DFT results

formula, symmetry, functional, in-plane electron effective mass m*ab [mₑ], electron mass parallel to the c-axis [mₑ]
tetragonal TaTl2SCl5, #107, r²SCAN+rVV10, 1.1, 9.5